formula  symmetry  method  EFG Vzz (Fe) [×10²¹ V/m²]  iron electric field gradient (EFG) asymmetry parameter
Ta3FeRu4  Pmmm  r2SCAN  5.92  0.74